Computed values

Crystal & Symmetry & System & Functional & Work function Φ [eV] \\
\hline
Heusler Ni2ZrGa & - & (311) facet, non-spin-polarized & r2SCAN meta-GGA & 4.2 \\
Hf5Sn3B & P63/mcm & (10-10) surface & r2SCAN meta-GGA & 4.4 \\
Ni5GaAl2 & I4/mmm & (114) surface, no spin & r2SCAN meta-GGA & 4.9 \\
LaCuAl3 & I4mm, no. 107 & (110) facet & r2SCAN meta-GGA & 3.8 \\
Sc2C & P-3m1 & (01-12) surface & r2SCAN+rVV10 & 3.2 \\
Ba3GaO5 & I4/mcm, no. 140 & (100) facet & r2SCAN meta-GGA & 2.5 \\
Zr2ZnGa2 & P4/mbm & (201) surface & r2SCAN meta-GGA & 4.3 \\
Pd4SnSb & Pnma, no. 62 & (011) facet & r2SCAN meta-GGA & 4.5 \\
D019 Ti3In & P6_3/mmc, no. 194 & (10-10) facet & r2SCAN meta-GGA & 4.2 \\
Ca2Au6Sb & P-3m1, no. 164 & (10-10) facet & r2SCAN meta-GGA & 4.4 \\
Cu13Si2 & P-1, no. 2 & (031) facet & r2SCAN meta-GGA & 4.9 \\
Y2MgCu2 & P4/mbm, no. 127 & (110) facet & r2SCAN meta-GGA & 3.5 \\